| crystal | space group | case | method | remark | result |
|---|---|---|---|---|---|
| PdS3Se3Ta2 | - | Bi on the Se site (Bi_Se) (site 1 of 3) in a sheet, 1 out of 9 | LDA | - | electronic density of states near the Fermi level (within about 0.4 eV) 0.228 states/eV per atom |
| WMoP3As | Cm | Se substituting for As, 16.7% Se | PBE | - | electronic density of states near the Fermi level (within about 0.4 eV) 0.383 states/eV per atom |
| hexagonal B2Mn | P6/mmm, hexagonal | neutral B monovacancy (V_B), 24 atoms per supercell | r²SCAN | - | electronic density of states near the Fermi level (within about 0.4 eV) 0.249 states/eV per atom; net spin magnetization integrated over the cell 0.000 μ_B; max. atomic spin moment ms 2.660 μ_B |
| tetragonal As3CsCu4 | P4/mmm, tetragonal | Sn on the As site (Sn_As) (8-fold site), 1 out of 12 | PBE | - | electronic density of states near the Fermi level (within about 0.4 eV) 0.458 states/eV per atom |
| monoclinic HfO8TaTi2 | C2/m, monoclinic | - | r²SCAN | - | electronic density of states near the Fermi level (within about 0.4 eV) 0.241 states/eV per atom; spin polarisation near the Fermi level 80.03 %; max. atomic spin moment ms 0.431 μ_B |
| WMo3Co4 | P-6m2 | Pt substituting for Co (next to 6 Co, 3 Mo and 3 W), 25% Pt | r²SCAN | doubtful | electronic density of states near the Fermi level (within about 0.4 eV) 1.012 states/eV per atom; net spin magnetization integrated over the cell 3.566 μ_B; max. atomic spin moment ms 1.441 μ_B |
| ε-FeSi-type NiSi | - | Ir on the Ni site (Ir_Ni), 1 out of 16 | PBEsol | doubtful: the average over energy may be far from the value at the Fermi level itself, and can even change the other way | electronic density of states near the Fermi level (within about 0.4 eV) 0.354 states/eV per atom |
| orthorhombic NbSi4Ti | F222, orthorhombic | W on the Nb site (W_Nb), 1 out of 6 | vdW-DF-C09 | - | electronic density of states near the Fermi level (within about 0.4 eV) 0.290 states/eV per atom |